Simulation summary

With HSE06+D3, we obtain for AuBr3 (P-1) (at 3 GPa) (remark: without LO-TO splitting) a highest optical phonon frequency at Γ of 266 cm⁻¹.

With N12, we obtain for CaZnSi (C2/m) a ΔEf of -0.39 eV atom⁻¹.

Calculations on barium magnesium bismuth fluoride (BaMgBiF) (P4/nmm, No. 129) with WC yield a ΔEf of -1.89 eV atom⁻¹.

Calculations on Cd₃Mg₃S₄Te₂ (P3m1, No. 156) with DFT (r2SCAN) yield a volumetric mass density of 4.011 g cm⁻³, an average distance from each atom to its closest neighbor of 2.543 Å, an a-axis lattice constant of 4.260 Å, a c-axis length of 20.90 Å and an average distance from the Cd site to its 4 nearest neighbors of 2.597 Å.